Calculated properties

[r²SCAN ΔSCF] amorphous InGaZnO4 of low density (5.24 g/cm³), Zn atom (neighbours O at 1.97, 1.97 and 2.02 Å; H at 1.64 Å; nearest metal Zn at 3.10 Å; 1.64 Å from the defect) at interstitial H (charge -1; as H on metal; nearest metals Zn at 1.6 Å, In at 2.0 Å, Ga at 2.9 Å, Ga at 3.1 Å and In at 3.3 Å) (remark: not checked against measurements; a learned potential made the glass; usually not the lowest form at this charge; without the cell's charged background, about 0.2 eV higher per unit of positive charge): EB(Zn 2p) − ⟨EB(Zn 2p, defect-free film)⟩ = -0.22 eV